Simulation summary

Y2S3 (space group P-4m2)
functional: r2SCAN+rVV10
calculated least direct gap: 0.90 eV
experiment: Y2S3 (monoclinic, P21/m): band gap = 2.58 eV

rhombohedral thallium(III) oxide (space group R-3, rhombohedral)
functional: HSE06
calculated least direct gap: 0.21 eV
experiment: Tl2O3 (Ia-3): band gap = 1.4 eV

cubic Cs3Fe3(BO3)4 (space group P-43m, cubic)
functional: r2SCAN+U
calculated least direct gap: 2.95 eV

CsCoO2 (space group Fdd2)
functional: r2SCAN+U
calculated least direct gap: 1.63 eV

orthorhombic Sc2BC2F (space group Pnma, orthorhombic)
functional: HSE06
calculated least direct gap: 1.19 eV

cubic Rb7NaGe6Si2 (space group Pa-3, cubic)
functional: HSE06
calculated least direct gap: 2.01 eV

monoclinic GeSe2S (space group P2_1/c, monoclinic)
functional: HSE06
calculated least direct gap: 2.64 eV

tetragonal cobalt beryllium hydride (CoBe2H5) (space group I4, tetragonal)
functional: HSE06
calculated least direct gap: 0.85 eV